{"compound": "the gas-phase ion-pair formation e⁻ + WO2(OMe)2 → WO2(OMe)⁻ + OCH3⁺ (rearranged) + e⁻", "method": "B2GP-PLYP-D3(BJ)//ωB97X-D3(BJ)", "remark": "not checked against measurements", "thermochemical threshold Eth(0 K) [eV]": 9.93}
{"compound": "gas-phase dissociative electron attachment e⁻ + SiMe(NMe2)3 → Si(NMe2)3⁻ + CH3", "method": "PBE0-D3(BJ)//ωB97X-D3(BJ)", "remark": "not checked against measurements", "thermochemical threshold Eth(0 K) [eV]": 2.88}